crystal & case & functional & remark & result \\
\hline
N$_{2}$H$_{4}$* on tmm-precovered Ru(0001) (2.9 tmm/nm²) & 1.02 nm² cell, tmm: trimethylenemethane & optB88-vdW//rev-vdW-DF2 & the same calculation in rev-vdW-DF2 missed its lab check on clean surfaces & adsorption energy (negative if bound) -0.58 eV; change in adsorption energy from the clean surface (positive if weaker) 1.09 eV \\
hydroxylated monoclinic ZrO$_{2}$(001) with 7.5 μ-OH per nm², after adsorbing 0.9 HF/nm² & removal of one surface atom as H2O(g), 1.07 nm² cell & rev-vdW-DF2//r2SCAN+rVV10 & not checked against measurements; an upper bound & removal energy (at the easiest site found, with any ligands taken from the surface) 1.40 eV \\
amorphous In-Ga-Zn oxide (In:Ga:Zn = 4:1:1) & In atom (neighbours O at 2.10, 2.11, 2.15 and 2.19 Å; nearest metal In at 3.26 Å; 2.07 Å from the defect) with the most spin in its sphere at an O vacancy with one H 2.9 Å away (charge 0; as H on metal; the missing O was bonded to 3 In and 1 Zn; the metals nearest to the vacant site are In at 2.1 Å, In at 2.2 Å, Zn at 2.3 Å, In at 2.3 Å and In at 3.6 Å) & HSE06 on r2SCAN geometries & a learned potential made the glass; it may ionize in a larger cell; this form is never the stable one in HSE06 & net s spin on the atom (in its PAW sphere) 0.107 electrons; net p spin on the atom (in its PAW sphere) 0.045 electrons; net d spin on the atom (in its PAW sphere) 0.008 electrons \\
In-Zn-O in the amorphous phase (In:Zn at. ratio 2:1) & In atom (neighbours O at 2.02, 2.08, 2.16 and 2.18 Å; H at 1.85 Å; nearest metal In at 3.17 Å; 1.85 Å from the defect) at an O vacancy with one H 3.1 Å away (charge -1; as H on metal; the missing O was bonded to 3 In; the metals nearest to the vacant site are In at 1.5 Å, In at 2.1 Å, In at 2.4 Å, Zn at 2.4 Å and In at 3.6 Å) & DFT-r2SCAN & such values missed their lab check, which had only other elements; a learned potential made the glass; it may ionize in a larger cell; metals trap two of the electrons, and in HSE06 such forms are almost never as stable as charge +1; includes a lasting rearrangement of the glass & quadrupole coupling C_Q of ¹¹⁵In 221 MHz; field-gradient asymmetry η 0.70 \\
bixbyite O$_{3}$Y$_{2}$ & (Si$_{\mathrm{Y}}$ + N$_{\mathrm{O}}$) complex, charge -1, spin 1/2, on the Y site with 6 O at a mean 2.28 Å, about C1 symmetry & DD-PBE0 on HSE06 geometries & this charge is never the stable one & net spin on all the N atoms 0.00 electrons; net spin on all the O atoms 0.38 electrons; net spin on all the Si atoms 0.01 electrons; net spin on all the Y atoms 0.62 electrons \\
NH2 adsorbed on hydroxylated rutile SnO2(110), with 4.7 terminal OH and 4.7 bridging OH per nm² & coverage 0.78 per nm², reacted: NOH3 (with OH from the surface, on Sn) & rev-vdW-DF2//r2SCAN+rVV10 & not checked against measurements; electrons probably enter the slab's conduction band, so it's sensitive to the cell and method; depends on the slab's thickness; other products may be lower & reactive adsorption energy from the gas (negative if exothermic) -1.23 eV \\
In-Ga-Zn oxide (amorphous, 1:2:1 metal atomic ratio) & O atom (bonded to 1 In, 1 Ga and 1 Zn; 3.05 Å from the defect) at an O vacancy (charge +2; the missing O was bonded to 1 In and 2 Ga; nearest metals Ga at 2.0 Å, In at 2.4 Å, Ga at 3.0 Å, Ga at 3.1 Å and Ga at 3.2 Å) & LAK on r2SCAN geometries & such values missed their lab check; a learned potential made the glass & quadrupole coupling C_Q of ¹⁷O 4.95 MHz \\
one yttrium atom adsorbed on a 1T-phase SnS$_{2}$ monolayer & - & transition-state theory on PBEsol & the same calculation in r2SCAN+rVV10 missed its lab check on barriers; the prefactor is assumed, and may be tenfold off & rate per path of hopping in the easiest direction (25 °C) 2.1e-05 s⁻¹; rate per path of hopping in the easiest direction (100 °C) 0.087 s⁻¹; rate per path of hopping in the easiest direction (250 °C) 1200 s⁻¹; rate per path of hopping in the easiest direction (400 °C) 260000 s⁻¹ \\